First-principles data

Q: What does TM give for a neutral H interstitial in Fr2AgSbCl6 [Fm-3m] (30-atom cell, from the pure elements) (remark: doubtful: it includes the strain energy of another functional's geometry)?
A: The defect formation enthalpy ΔH_f is 2.31 eV.

Task: estimate the r2SCAN result for a neutral Mo vacancy in NbMoN2 [Pmma] (32-atom cell, from the pure elements).
Answer: defect formation enthalpy ΔH_f 1.26 eV

Q: What does vdW-DF3-opt1 give for a neutral Sn vacancy (site 2 of 3) in Ca2CoSn8 [P4/mmm] (33-atom cell, from the pure elements) (remark: doubtful: it includes the strain energy of another functional's geometry)?
A: The defect formation enthalpy ΔH_f is 0.78 eV.

Task: estimate the PBEsol result for a Si_Pt⁰ center (site 2 of 3) in Ca2MgPt4Si3 [#115] (30-atom cell, from the pure elements).
Answer: defect formation enthalpy ΔH_f 1.44 eV

Q: What does N12 give for a neutral Ni vacancy in ScPtPdNi [Pmmm] (32-atom cell, from the pure elements) (remark: doubtful: it includes the strain energy of another functional's geometry)?
A: The defect formation enthalpy ΔH_f is 1.53 eV.

Q: What does OFR2 give for a Pt_Mg⁰ center in Mg3PtSi2Y3 [#189] (27-atom cell, from the pure elements) (remark: doubtful: it includes the strain energy of another functional's geometry)?
A: The defect formation enthalpy ΔH_f is -0.66 eV.

Task: estimate the HSE06 result for a neutral Hg vacancy in Mg3Cd2HgTe6 [P3m1] (48-atom cell, from the pure elements) (remark: doubtful: it includes the strain energy of another functional's geometry).
Answer: defect formation enthalpy ΔH_f 2.82 eV

Task: estimate the LDA result for a V_Sc⁰ center (9-fold site) in AsBiSc2Zr2 [#107] (30-atom cell, from the pure elements) (remark: doubtful: it includes the strain energy of another functional's geometry).
Answer: defect formation enthalpy ΔH_f 2.46 eV

Q: What does r2SCAN give for a V_Hf⁰ center (site 2 of 2) in C2Hf4SbZn [#187] (32-atom cell, from the pure elements)?
A: The defect formation enthalpy ΔH_f is 4.63 eV.

Task: estimate the PBEsol result for a Ge_P⁰ center in tetragonal germanium monophosphide [#107] (32-atom cell, Ge-rich).
Answer: defect formation enthalpy ΔH_f 0.50 eV

Q: What does HSE06 give for a neutral Ga vacancy (5-fold site) in Ba2InGa3Ge4 [P-4m2] (30-atom cell, from the pure elements) (remark: doubtful: it includes the strain energy of another functional's geometry)?
A: The defect formation enthalpy ΔH_f is 0.99 eV.

Q: What does PBEsol give for a v_N⁰ center (site 3 of 4) in N4V3W3 [#99] (40-atom cell, from the pure elements)?
A: The defect formation enthalpy ΔH_f is 0.59 eV.

Task: estimate the SG4 result for a V_N⁰ center in Ca2CuIrN [#123] (30-atom cell, from the pure elements) (remark: doubtful: it includes the strain energy of another functional's geometry).
Answer: defect formation enthalpy ΔH_f 2.95 eV

Task: estimate the r2SCAN result for a Ge_Pd⁰ center in Ge2Ni2PdW [#99] (24-atom cell, from the pure elements).
Answer: defect formation enthalpy ΔH_f 1.47 eV

Q: What does LDA give for an Ag_Sn⁰ center in Ag4Se5Sn [#87] (40-atom cell, from the pure elements) (remark: doubtful: it includes the strain energy of another functional's geometry)?
A: The defect formation enthalpy ΔH_f is 1.20 eV.

Task: estimate the PET-OMat-S (machine-learned potential) result for a V_Si⁰ center in Si2SnY5 [#140] (32-atom cell, from the pure elements).
Answer: defect formation enthalpy ΔH_f 2.54 eV

Q: What does HSE06 give for a Pd_Ta⁰ center in PdTa3 [#223] (32-atom cell, Pd-rich) (remark: doubtful: it includes the strain energy of another functional's geometry)?
A: The defect formation enthalpy ΔH_f is -0.43 eV.

Q: What does HSE06 give for a V_Ti⁰ center in AlMo5PtTi [#25] (32-atom cell, from the pure elements) (remark: doubtful: it includes the strain energy of another functional's geometry)?
A: The defect formation enthalpy ΔH_f is 3.78 eV.

Q: What does PET-OMat-S (machine-learned potential) give for a V_Si⁰ center (site 2 of 3) in C8MoSi3Ta4 [#156] (48-atom cell, from the pure elements)?
A: The defect formation enthalpy ΔH_f is 3.40 eV.

Q: What does HSE06 give for a V_Zr⁰ center in AuCZr2 [#194] (32-atom cell, from the pure elements) (remark: doubtful: it includes the strain energy of another functional's geometry)?
A: The defect formation enthalpy ΔH_f is 4.51 eV.

Q: What does r2SCAN+rVV10 give for a V_F⁰ center (next to 1 Ga) in Ag2CrF8Ga [#65] (24-atom cell, from the pure elements)?
A: The defect formation enthalpy ΔH_f is 5.14 eV.

Q: What does SCAN+rVV10 give for a V_W⁰ center (next to 8 Mo) in Mo4W3 [#139] (35-atom cell, W-rich) (remark: doubtful: it includes the strain energy of another functional's geometry)?
A: The defect formation enthalpy ΔH_f is 3.37 eV.

Q: What does r2SCAN+SOC give for a Zr_Ti⁰ center in Al3TiZr2 [#194] (36-atom cell, from the pure elements)?
A: The defect formation enthalpy ΔH_f is 0.59 eV.

Task: estimate the PBEsol result for a neutral Cl vacancy (next to 6 Cs) in Cs3MnCl5 [I4/mcm] (36-atom cell, from the pure elements).
Answer: defect formation enthalpy ΔH_f 3.63 eV